r2SCAN+rVV10 gives monoclinic HfZrSeTe5 (space group Pm) (remark: doubtful: it includes the strain energy of another functional's geometry) a ΔHf of -0.83 eV per atom. N12 gives C2N2Te4 (space group P21/c) an electron effective mass m* of 1.03 m_0. r2SCAN-L predicts that TaTi5Fe2 (space group P-4m2) has an electronic DOS in a window of about ±0.2 eV centered on the Fermi energy of 1.382 states/eV per atom. optB86b-vdW gives orthorhombic RuW3Ni2Cu2Al8 (space group Fmmm) an electronic DOS in a window of about ±0.4 eV centered on the Fermi energy of 0.504 states/eV per atom. rev-vdW-DF2 predicts that triclinic BiF4 (bismuth fluoride) (space group P1) (remark: doubtful: it relaxed to a cell whose proportions differ from the given one's by over 8%) has a V/N of 14.8 Å³/atom. SevenNet-0 (machine-learned potential) predicts that rhombohedral Ga2Al2BAs5 (space group R3m) has an elastic stiffness constant C44 of 26.01 GPa, a Poisson's ratio (Hill) of 0.306, a Vickers hardness (empirical model) of 4.439 GPa, a polycrystalline P-wave velocity of 4.844 km/s, a speed of sound (shear waves, polycrystal) of 2.562 km/s and a θD from the mean sound velocity of 306.8 K. optB88-vdW gives YNiCuZn (space group R3m) (+1% uniaxial strain along [11-20]) a calculated E_gap of 0.00 eV. WC gives orthorhombic Al2STe2 (space group Imm2) a ΔHf of -0.58 eV per atom.